First-principles data

Task: estimate the MS-PBEl result for Hf substituting for Sr in BaSr2O (Fd-3m) (1 in 16) (remark: doubtful: the moment doesn't fit the electron count, so bands are partly filled on this k-mesh).
Answer: net spin moment of the cell 5.106 μB and largest spin moment on one atom 0.100 μB

Task: estimate the HSE06 result for the (001) facet of MgIn$_{4}$Ga$_{4}$ (I4/mmm, tetragonal) (7.1 Å film) (remark: doubtful: it includes the strain energy of another functional's geometry).
Answer: surface energy 0.34 J/m2

Q: What does HISS give for the (010) surface of Zr2TiIr2In3 (Amm2) (6.4 Å film)?
A: The theoretical band gap is 0.00 eV.

Task: estimate the r2SCAN result for Pt incorporated on the Pd sublattice in SrMgPdSi$_{2}$ (I$\bar{4}$m2, tetragonal) (1 in 5).
Answer: density of states within about 0.4 eV of the Fermi level 0.327 states/eV per atom

Q: What does r2SCAN+SOC give for Bi incorporated on the Pt sublattice in PtCu$_{3}$ (Pm$\bar{3}$m, cubic) (1 in 8) (remark: doubtful: it includes the strain energy of another functional's geometry)?
A: The substitution energy is 1.82 eV.

Q: What does HSE06 give for InCu$_{3}$O$_{2}$ (Ibam, orthorhombic)?
A: The density of states within about 0.4 eV of the Fermi level is 0.052 states/eV per atom, the shear modulus (Hill average) is 9.30 GPa, the Young's modulus (Hill average) is 26.92 GPa and the Poisson's ratio (Hill average) is 0.447.

Q: What does r2SCAN+SOC give for the (001) facet of Mo$_{3}$IrPt$_{2}$ (P2/m, monoclinic) (13.3 Å film)?
A: The theoretical band gap is 0.00 eV.

Q: What does SOGGA give for a neutral In vacancy defect in TlSe-type InGaSe$_{2}$ (32-atom cell) (remark: doubtful: a reported test of magnetic order or of stability may not show what is said of it)?
A: The density of states within about 0.4 eV of the Fermi level is 0.243 states/eV per atom.